DFT results

At the r2SCAN+rVV10 level, TbErCl6 (C2) shows an Er–Cl nearest-neighbor distance of 2.61 Å and a Tb–Cl nearest-neighbor distance of 2.65 Å.
At the r2SCAN+rVV10 level, Sb-121 Mossbauer data on SnCdSbP (I2_12_12_1, No. 24) shows a δ_IS (Sb, rel. to InSb) of -0.14 mm/s, a Sb quadrupole coupling constant of 11.16 mm/s, a main component V_zz of the EFG tensor at Sb of -25.4 ×10²¹ V/m² and a quadrupole asymmetry parameter for antimony of 0.72.